{"compound": "rhombohedral HfTiC2 (10-14)", "space_group": "R-3m", "method": "r2SCAN", "remark": "on (10−14), N next to Hf, H to C", "final-state energy for NH3 dissociation onto adjacent sites (r2SCAN) [eV]": -0.58}
{"compound": "orthorhombic CaMg6Cu6 (011)", "space_group": "Immm", "method": "r2SCAN", "remark": "on the CaCu2 side of (011), nearest to Cu", "final-state energy for NH3 dissociation onto adjacent sites (r2SCAN) [eV]": -0.99}
{"compound": "tetragonal TiSn3 (101)", "space_group": "P42/mnm", "method": "r2SCAN", "remark": "on (101), next to Sn and Ti", "final-state energy for NH3 dissociation onto adjacent sites (r2SCAN) [eV]": -0.56}
{"compound": "CaCu5-type SrCu5 (0001)", "space_group": "P6/mmm", "method": "r2SCAN", "remark": "on the SrCu2 side of (0001), N next to Cu and Sr, H to Cu", "final-state energy for NH3 dissociation onto adjacent sites (r2SCAN) [eV]": -1.01}